Within PBEsol, AlGa4P6Sc [P3m1] (remark: without LO-TO splitting) is found to have a top zone-centre optical mode of 445 cm⁻¹.